amorphous In-Ga-Zn-O (In:Ga:Zn = 10:1:1), O atom (bonded to 3 In and 1 Zn; 3.51 Å from the defect) at an O vacancy with one H 3.1 Å away (charge -1; as H on metal; the missing O was bonded to 4 In; the metals nearest to the vacant site are In at 1.7 Å, In at 1.9 Å, In at 2.2 Å, In at 3.1 Å and In at 3.7 Å); LAK on r2SCAN geometries (remark: such values missed their lab check; a learned potential made the glass; it may ionize in a larger cell; metals trap two of the electrons, and in HSE06 such forms are almost never as stable as charge +1); C_Q(¹⁷O): 3.08 MHz
a-InZnO (In:Zn = 1:1), O atom (bonded to 3 In and 1 Zn at 2.00 to 2.26 Å), defect-free, quenched sample 5; DFT (r2SCAN) (remark: such values missed their lab check; a learned potential made the glass); C_Q(¹⁷O): -2.04 MHz; ηQ: 0.54